Simulation summary

formula, space group, system, theory, remark, result, expt.
rhombohedral Lu6UO12, -, -, PBEsol+U, -, computed bandgap 2.71 eV, -
Mg3SSe2, No. 156, -, PET-OMAD-S (machine-learned potential), -, enthalpy of formation -1.28 eV per atom, -
TiW6Al, No. 123, -, HSE, doubtful: it includes the strain energy of another functional's geometry, enthalpy of formation 0.07 eV per atom, -
Ca3YNP2, No. 71, uniaxial strain ε = +1.5% along [001], QSGW, -, computed lowest direct bandgap 2.164 eV, -
CdHfO3, No. 148, -, r²SCAN, -, computed lowest direct bandgap 3.720 eV, -
Cs2NaMnH6, No. 164, "biaxial ε∥ = -3%, (0001) plane", MACE-MPA-0 (machine-learned potential), -, mean atomic volume 17.7 A^3/atom, -
B19 TiPt, Pmma, +1% biaxial strain in the (100) plane, MEAM (force field), -, E_strained − E_unstrained 3.294 meV per atom; direction-averaged in-plane stress σip (positive for tension) 3.263 GPa, -
δ-Al3Ni2, -, applied [1-100]–[11-20] shear of +3%, r²SCAN-L, -, computed bandgap 0.00 eV, -
CoIrAg14, No. 65, -, HSE12s, -, computed bandgap 0.00 eV, -
Zr2FeZn3, No. 194, -, SOGGA11, -, enthalpy of formation -0.20 eV per atom, -
FePt4Mn4, No. 139, -, GGA-PBEsol, doubtful, "near-Fermi-level density of states (DOS, window half-width ≈ 0.2 eV) 1.025 states/eV per atom; spin polarisation near the Fermi level -0.63 %; largest local spin magnetic moment μ_spin 2.101 Bohr magnetons", -
C2H6N10S2, P-1, at 1.5 GPa, rVV10, without LO-TO splitting, highest Γ-point phonon frequency 3014 1/cm, -
Zr2RhNiCu2In2, P-4m2, -, PET-OMat-S (machine-learned potential), -, c44 63.44 GPa; Poisson's ratio (Hill) 0.365; vL (polycrystal) 4.562 km/s; polycrystalline shear wave velocity 2.100 km/s; ΘD (elastic) 276.1 K, -
Ru2Al3, I4/mmm, -, AM05, -, enthalpy of formation -0.67 eV per atom, -
RuIrNi2Al4, No. 25, -, r²SCAN, -, lattice parameter a 2.982 Å; length of lattice vector b 4.112 Å; unit-cell parameter c 8.222 Å; density 8.540 g/cm^3; nearest-neighbor distance averaged over all atoms 2.504 Å; shortest Ir–neighbor distance in the first coordination shell 2.537 Å, -
MgPt5Al2, No. 139, -, PET-OMat-S (machine-learned potential), -, softest optical mode frequency at q = 0 (negative if unstable) 71.13 1/cm, -
Co3Ni3Ge2Si4, No. 6, at a pressure of 8 GPa, BEEF-vdW, -, computed bandgap 0.00 eV, -
La2YBiTe2, Imm2, -, HSE, -, mean atomic volume 33.0 A^3/atom, -
LuNiGa5, No. 123, "biaxial ε∥ = +4.5%, (001) plane", r²SCAN, -, mean atomic volume 17.6 A^3/atom, -
La3Sb2Te, P-3m1, -, HSE, -, bulk modulus K 56 GPa, -
Bi2Si3S9, P63/m, -, HSE12, -, computed bandgap 3.10 eV, -
Ga2SbAs, No. 187, lattice fixed to that of Al2SbAs, BEEF-vdW, -, computed bandgap 0.00 eV, "unstrained GaAs0.5Sb0.5 (alloy, F-43m): band gap = 0.81 eV"
Ni2SnSb, No. 187, "biaxial ε∥ = +0.75%, (11-20) plane", PET-OMat-S (machine-learned potential), -, E_strained − E_unstrained 0.866 meV per atom; direction-averaged in-plane stress σip (positive for tension) 1.036 GPa, -
Sc2Rh4TlAl, No. 123, -, rSCAN, doubtful: it includes the strain energy of another functional's geometry, enthalpy of formation -0.89 eV per atom, -